Task: estimate the GGA-PBEsol result for LaZr3 (space group P-6m2).
Answer: formation energy 0.10 eV per atom

Task: estimate the r²SCAN result for Ag2CdSnS4 (space group Pm) (+1.5% uniaxial strain parallel to [100]).
Answer: lowest optical phonon at the zone centre (negative if imaginary) 24.51 cm⁻¹

Task: estimate the rev-vdW-DF2 result for VNb2 (space group I4/mmm).
Answer: volume 16.5 Å³ per atom

Task: estimate the optPBE-vdW result for HfZr2Al (space group P4/mmm) (remark: without LO-TO splitting).
Answer: highest zone-center phonon frequency 240 cm⁻¹

Q: What does PET-MAD-S 1.6 (machine-learned potential) give for Rb2Au6Se3S (space group Cm)?
A: The shear modulus (Hill average) is 5.25 GPa, the Young's modulus (Hill average) is 14.09 GPa, the Poisson's ratio (Hill average) is 0.343, the longitudinal speed of sound in a polycrystal is 1.683 km/s, the transverse speed of sound in a polycrystal is 0.823 km/s and the elastic Debye temperature is 89.62 K.

Task: estimate the HSE result for TaPt (space group P4/nmm).
Answer: calculated band gap 0.00 eV
As measured, TaPt (phase not stated) has a band gap of 0 eV (a metal, no gap).

Task: estimate the mBEEF result for CsLuCdBr6 (space group P312).
Answer: mean electron effective mass 0.72 electron masses

Task: estimate the MACE-MPA-0 (machine-learned potential) result for Cd4S3Se (space group I4/mmm).
Answer: volume 21.6 Å³ per atom

Q: What does r²SCAN give for GaSnSbTe4 (space group R3m) (remark: doubtful: it includes the strain energy of another functional's geometry)?
A: The formation energy is -0.18 eV per atom.

Task: estimate the GGA-PBEsol result for NaCuHgSnS4 (space group I-4) (lattice parameters set to AgCuHgSnS4 values) (remark: without LO-TO splitting).
Answer: highest zone-center phonon frequency 355 cm⁻¹

Q: What does HSE give for SrCaLaTaO6 (space group Cm) (remark: without LO-TO splitting)?
A: The highest zone-center phonon frequency is 786 cm⁻¹.

Q: What does HSE give for CsRbHCl (space group R3m) ((0001) plane strained biaxially by +1.6%)?
A: The calculated smallest direct gap is 4.500 eV, the energy relative to the unstrained cell is 1.072 meV/atom and the mean in-plane stress, positive in tension is 0.298 GPa.

Q: What does HSE give for SrP (space group Immm) (on the lattice of SrAs)?
A: The calculated band gap is 0.76 eV.

Task: estimate the GGA-PBEsol result for HfNi2Cu (space group P4/mmm).
Answer: elastic constant C13 110.8 GPa, elastic constant C33 343.5 GPa, elastic constant C44 74.62 GPa, Drude plasma energy (mean over directions) 4.465 eV, Drude plasma energy (in the basal plane) 5.014 eV and Drude plasma energy (along c) 3.087 eV

Task: estimate the GGA-PBEsol result for SrAg4 (space group I4/mmm).
Answer: lowest optical phonon at the zone centre (negative if imaginary) 22.67 cm⁻¹, resistivity from phonons at 300 K (in the basal plane) 11.60 μΩ cm, resistivity from phonons at 300 K (along c) 13.25 μΩ cm, electron-phonon coupling constant λ 0.375 and electrons' mean free path at 300 K 11.28 nm

Task: estimate the vdW-DF2 result for Mg2Au3Zn3 (space group Amm2) (remark: doubtful: it includes the strain energy of another functional's geometry).
Answer: formation energy -0.19 eV per atom